Calculated properties

crystal  symmetry  case  method  remark  result  measured
BaCrSeO6  C2  neutral Cu interstitial, 27-atom cell  PBEsol+SOC  -  total spin moment ms of the cell 7.001 Bohr magnetons; highest spin magnetic moment among all atomic sites 2.631 Bohr magnetons; magnitude of the largest atomic orbital magnetic moment 0.041 Bohr magnetons  -
cubic CoFeTaTi  F-43m  (110) slab, thickness t = 6.3 Å  PBEsol+DMFT  -  largest paramagnetic-state d-shell local moment at long times 0.521 Bohr magnetons; maximum equal-time d-shell moment 1.798 Bohr magnetons; quasiparticle mass enhancement factor m*/mb 1.406  -
hexagonal Fe3RuTa2  P63/mmc  (10-10) slab, thickness t = 12.4 Å  DFT-LDA  doubtful: it includes the strain energy of another functional's geometry  surface energy per unit area 3.33 J m-2  -
tetragonal Ga8Ru5CoFe2  I4/mmm  -  BEEF-vdW  -  D(E) averaged from about 0.4 eV below to about 0.4 eV above EF 0.777 states/eV per atom; spin polarization near EF -30.99 %; highest spin magnetic moment among all atomic sites 1.947 Bohr magnetons  -
tetragonal ZnMnZr2  P4/mmm  neutral V(Zn) center, calculated in a cell of 32 atoms  r²SCAN  -  D(E) averaged from about 0.4 eV below to about 0.4 eV above EF 0.839 states/eV per atom  -
RhMg2Ca8  -  (001) surface slab, approximately 13 Å thick, indexed in the ordered unit cell, with Ba on the outermost Ca sites  TASK  -  work function Φ 2.16 eV  -
NbGeTe4  -  neutral V(Ge) center in a sheet, calculated in a cell of 36 atoms  r²SCAN  doubtful  work function Φ 4.64 eV  -
NaCa3RuO6  R-3c  -  PBE0  not the ground state  calculated width of the largest electronic gap close to EF 3.220 eV; calculated E_LUMO − E_HOMO 3.220 eV; highest spin magnetic moment among all atomic sites 1.841 Bohr magnetons  -
Ca2Ta2O7  Fd-3m  P substituting for O (next to 2 Ta), 1 in 28  GGA-PBEsol  doubtful  calculated width of the largest electronic gap close to EF 1.146 eV  -
Cd3Hg5Te8  Cm  Bi substituting for Te (site 6 of 8), 1 in 16  DFT-LDA  doubtful  total spin moment ms of the cell 0.001 Bohr magnetons; highest spin magnetic moment among all atomic sites 0.000 Bohr magnetons  -
hexagonal InTi2N  P63/mmc  Hf(In) center, dopant: Hf, 12.5%  AM05  -  D(E) averaged from about 0.4 eV below to about 0.4 eV above EF 0.607 states/eV per atom  -
trigonal CoRh2  P-3m1  (10-10) slab, thickness t = 9.1 Å  r2SCAN+rVV10  -  work function Φ 4.79 eV  -
tetragonal Ga3Ti2  P4/m  (110) slab, thickness t = 13.2 Å  r²SCAN  -  calculated band gap Eg 0.00 eV  -
trigonal BeSrAsH  P3m1  neutral V(As) center, 36-atom supercell, referenced to the pure elements  DFT-LDA  doubtful: it includes the strain energy of another functional's geometry  formation energy E_f 4.40 eV  -
monoclinic Mo3ZrC2N2  C2/m  -  HSE  -  D(E) averaged from about 0.4 eV below to about 0.4 eV above EF 0.177 states/eV per atom  -
B2 TlLa  -  (110) slab, thickness t = 13.9 Å  r²SCAN  -  average nearest-neighbor distance ⟨dNN⟩ 3.429 Å; vertical distance between the film's topmost and bottommost nuclei 11.41 Å; min. internuclear distance 3.387 Å  -
HfTiRh2Si2  Pmn21  -  TM  -  D(E) averaged from about 0.4 eV below to about 0.4 eV above EF 0.670 states/eV per atom; mixing energy relative to TiRhSi and HfRhSi in the Pnma structure 5.786 meV atom⁻¹  -
monoclinic NbTa7N6  C2/m  -  GGA-PBEsol  -  bulk elastic modulus 330 GPa  -
tetragonal Pd3Se  I-4  (110) slab, thickness t = 14.3 Å  HSE  doubtful: it includes the strain energy of another functional's geometry  surface energy per unit area 1.10 J m-2  -
Cs2SrSn2Se4  C2/m  (010) surface, 6.3 Å film  r²SCAN  doubtful: the cells may differ in a second way, such as a distortion that only some of them made, so their differences needn't come from the stated change  calculated direct gap Eg,dir 2.011 eV  -
cubic polonium(IV) oxide (PoO2)  Fm-3m  Bi(Po) center, 1/16 substitution  r2SCAN0  -  calculated width of the largest electronic gap close to EF 1.732 eV; calculated E_LUMO − E_HOMO 1.441 eV; total spin moment ms of the cell 1 Bohr magnetons; highest spin magnetic moment among all atomic sites 0.181 Bohr magnetons  -
TaAg2  P6/mmm  -  DFT-LDA  -  D(E) averaged from about 0.4 eV below to about 0.4 eV above EF 0.386 states/eV per atom  -
cubic GaCuZr  F-43m  -  HSE  doubtful: it includes the strain energy of another functional's geometry  formation energy from the elements -0.41 eV per atom  -
InGa3P3As  Pm  -  HSE  -  cell length a 6.532 Å; b-axis lattice constant 3.960 Å; c-axis lattice parameter 6.875 Å; volumetric mass density 4.593 g/cm^3; average nearest-neighbor distance ⟨dNN⟩ 2.395 Å; β angle of the conventional unit cell 90.01 degrees  -
In5AlAs4Sb2  P3m1  Sn substituting for In (site 2 of 5), 1 in 15  DFT-LDA  doubtful: it includes the strain energy of another functional's geometry  substitution energy 0.77 eV  -
orthorhombic AuKRbSb  Ama2  neutral K(Au) center, calculated in a cell of 32 atoms  PBE0  -  calculated width of the largest electronic gap close to EF 1.820 eV; calculated E_LUMO − E_HOMO 1.820 eV  -
orthorhombic GaAlIn4As2Sb4  C222  -  PET-OMAD-S (machine-learned potential)  -  bulk elastic modulus 58 GPa  -
4H-PbI2  P63mc  Bi substituting for Pb, 12.5% Bi  DFT-LDA  doubtful: the moment doesn't fit the electron count, so bands are partly filled on this k-mesh  total spin moment ms of the cell 0.553 Bohr magnetons; highest spin magnetic moment among all atomic sites 0.252 Bohr magnetons  -
tetragonal CuAgCaSi2  I-4m2  (100) slab, thickness t = 4.1 Å  r²SCAN  -  surface energy per unit area 1.11 J m-2  -
monoclinic HfO2  P21/c  -  sX-LDA  -  calculated band gap Eg 5.23 eV  band gap = 5.7 eV (monoclinic)
tetragonal SnCu2MgTe4  I-42m  In(Sn) center, 1/4 substitution  HSE  -  calculated width of the largest electronic gap close to EF 0.801 eV; calculated E_LUMO − E_HOMO 0.000 eV  -
Cs3SnPSe7  P-1  neutral Se vacancy (site 4 of 7), 24-atom cell, from the pure elements  GGA-PBEsol  -  formation energy E_f 0.60 eV  -